DFT results

- a-AlYO$_3$/GaN stack: dielectric-dependent PBE0 (remark: a learned potential made the glass) computed insulator band gap 6.418 eV
- BaCu$_2$S$_2$ (101) [Pnma] on top of NaYS$_2$ (0001) [R$\bar{3}$m]: r2SCAN+rVV10 work of separation W$_{sep}$ 0.80 J m-2, d$_{min}$ (film–substrate) 2.59 Å, interfacial dipole 3.38 eV
- Ba$_2$ZnN$_2$ (001) [I4/mmm] on top of Ge (100) [Fd$\bar{3}$m]: r2SCAN+rVV10 d$_{min}$ (film–substrate) 1.97 Å, interfacial dipole -3.30 eV
- GaN (110) [F$\bar{4}$3m]/InAs (110) [F$\bar{4}$3m] interface: r2SCAN+rVV10 with HSE06 band edges valence band lineup (GaN measured from InAs) -1.28 eV, conduction band lineup (GaN measured from InAs) 1.43 eV
- P63/mmc WSe2(0001) on C2/c Y2SiO5(20-1): r2SCAN+rVV10 with HSE06 band edges valence band lineup (WSe$_2$ measured from Y$_2$SiO$_5$) 2.01 eV, conduction band lineup (WSe$_2$ measured from Y$_2$SiO$_5$) -3.14 eV
- I4/mmm TaNi2(001) on P42/mnm CoGa3(100): r2SCAN+rVV10 work of separation W$_{sep}$ 3.86 J m-2, d$_{min}$ (film–substrate) 2.36 Å
- ErSi/Si (110), with Te segregated at the interface: r2SCAN with HSE06 band edges (remark: this method failed its lab check; 4f levels left out) electron Schottky barrier 0.51 eV, hole Schottky barrier 0.61 eV
- LaBi (100) [Fm$\bar{3}$m] on top of ScN (100) [Fm$\bar{3}$m]: r2SCAN+rVV10 d$_{min}$ (film–substrate) 2.80 Å, interfacial dipole 0.35 eV
- V2AlC on Ga2AsSb(110): r²SCAN interface energy E$_{int}$ 0.81 J m-2
- Ni3Sb on Si(111): r²SCAN interface energy E$_{int}$ -0.72 J m-2
- crystalline Ag$_3$Ti–a-HfO$_2$ interface: r²SCAN (remark: a learned potential made the glass) work function Φ of the detached electrode 3.937 eV, unrelaxed work of adhesion 1.912 J m-2
- MgTa$_2$O$_6$ (100) [P4$_2$/mnm] on top of GeSe (100) [Pnma]: r2SCAN+rVV10 work of separation W$_{sep}$ 0.29 J m-2, d$_{min}$ (film–substrate) 2.80 Å, interfacial dipole -0.12 eV
- Ni$_3$C (01$\bar{1}$2) [R$\bar{3}$c] on top of HfZrO$_4$ (101) [P$\bar{1}$] [baddeleyite (-101)]: r2SCAN+rVV10 d$_{min}$ (film–substrate) 1.87 Å, interfacial dipole 0.65 eV
- Bi/Si (110): r2SCAN with HSE06 band edges electron Schottky barrier 0.60 eV, hole Schottky barrier 0.52 eV
- crystalline Lu–a-ZrO$_2$ interface: r2SCAN with HSE06 band edges (remark: a learned potential made the glass; doubtful) hole Schottky barrier 4.395 eV
- AlAsP (P content 31.25%)/InAlP (In content 43.75%) grown on AlAs$_{0.6875}$P$_{0.3125}$(001): HSE06 + SOC conduction band lineup (In$_{0.4375}$Al$_{0.5625}$P measured from AlAs$_{0.6875}$P$_{0.3125}$) 0.091 eV, valence band lineup (AlAs$_{0.6875}$P$_{0.3125}$ measured from In$_{0.4375}$Al$_{0.5625}$P) 0.096 eV, computed band gap E$_g$ of AlAs$_{0.6875}$P$_{0.3125}$ 2.008 eV, computed band gap E$_g$ of In$_{0.4375}$Al$_{0.5625}$P 2.196 eV
- NiAs2 on Si(001): r²SCAN interface energy E$_{int}$ 0.83 J m-2
- TaSi$_2$/Si (111), with H segregated at the interface: r2SCAN with HSE06 band edges (remark: this method failed its lab check) electron Schottky barrier 0.45 eV, hole Schottky barrier 0.67 eV
- InOs on amorphous ZrO2: r2SCAN with HSE06 band edges (remark: a learned potential made the glass; doubtful) hole Schottky barrier 3.925 eV
- BN (110) [F$\bar{4}$3m]/Cu$_2$O (110) [Pn$\bar{3}$m] interface: r2SCAN+rVV10 with HSE06 band edges valence band lineup (BN measured from Cu$_2$O) -1.54 eV, conduction band lineup (BN measured from Cu$_2$O) 2.30 eV
- BiNi on amorphous ZrO2: r²SCAN (remark: a learned potential made the glass) work function Φ of the detached electrode 4.054 eV, unrelaxed work of adhesion 0.179 J m-2
- Ta$_2$N (0001) [P$\bar{3}$1m] on top of Zr$_2$N$_2$S (0001) [P6$_3$/mmc]: r2SCAN+rVV10 d$_{min}$ (film–substrate) 2.04 Å, interfacial dipole 0.75 eV
- Co (111) [Fm$\bar{3}$m] on top of Mo (111) [Im$\bar{3}$m]: r2SCAN+rVV10 work of separation W$_{sep}$ 4.14 J m-2, d$_{min}$ (film–substrate) 2.42 Å, Φ(Co) − Φ(Mo) 0.99 eV
- magnesium occupying the germanium site at the interface of GaAs grown on (110)-oriented germanium, 2D concentration of 1.46×10¹⁴ atoms per cm²: HSE energy with respect to the main interfacial site when replacing Ge in the germanium interior 0.42 eV, energy on the substitutional site in the first atomic layer of Ge relative to the main interface site 0.00 eV